| crystal | case | functional | remark | log10 D (cm²/s) at 100 °C, EF at the CBM, with trapping in charge state -1 | log10 D (cm²/s) at 200 °C, EF at the CBM, with trapping in charge state -1 | log10 D (cm²/s) at 300 °C, EF at the CBM, with trapping in charge state -1 | log10 D (cm²/s) at 400 °C, EF at the CBM, with trapping in charge state -1 |
|---|---|---|---|---|---|---|---|
| H interstitial defect in a low-density amorphous InGaZnO4 network (4.75 g cm⁻³) | sample #6, 168 atoms | HISS + transition-state theory with r2SCAN prefactors | a learned potential made the glass; the activation energy is too high, to judge by measurements | -23.4 | -18.8 | -15.8 | -13.8 |